[r2SCAN] La2MgGe2 in P4/mbm: shear modulus = 44.6 GPa, Young's modulus = 108 GPa, Poisson ratio = 0.22, density = 5.68 g/cm³, hydrostatic bulk modulus = 63.1 GPa, universal anisotropy index = 0.89
[r2SCAN+rVV10] BaLa5S6 in C2/m, #12: shear modulus = 41.3 GPa, Young's modulus = 106 GPa, Poisson ratio = 0.28, density = 5.42 g/cm³, hydrostatic bulk modulus = 79.6 GPa, universal anisotropy index = 2.1
[r2SCAN] CuAu5 in Cmmm, #65: shear modulus = 20.2 GPa, Young's modulus = 58.0 GPa, Poisson ratio = 0.44, density = 17.5 g/cm³, hydrostatic bulk modulus = 153 GPa, universal anisotropy index = 2.4
[r2SCAN] Ta2V3C4 in C2/m: shear modulus = 166 GPa, Young's modulus = 412 GPa, Poisson ratio = 0.24, density = 9.76 g/cm³, hydrostatic bulk modulus = 264 GPa, universal anisotropy index = 0.16